Crystal & Symmetry & Functional & net spin moment [Bohr magnetons per atom] \\
\hline
3BS (Pb₄O₂(SO₄)(OH)₂) & - & r2SCAN+rVV10 & 0.0 \\
Zr3TaC4 & Cmmm & r2SCAN meta-GGA & 0.0 \\
orthorhombic AcCdSbSe & Pmmn, orthorhombic & r2SCAN+rVV10 & 0.0 \\
cubic ordered In₀.₈₇₅Al₀.₁₂₅P & F4̄3m, cubic & r2SCAN+rVV10 & 0.0 \\
monoclinic NiIrPt₃Cu₉Ga₂ & Pm, monoclinic & r2SCAN+rVV10 & 0.0 \\
cubic Na₆Mg₇Pt₁₆ & Fm3̄m, cubic & r2SCAN meta-GGA & 0.0 \\
rhombohedral ScZr₃C₄ & R3̄m, rhombohedral & r2SCAN meta-GGA & 0.0 \\
cubic Mn₃Ga₂C & P4₁32, cubic & r2SCAN meta-GGA & 0.0 \\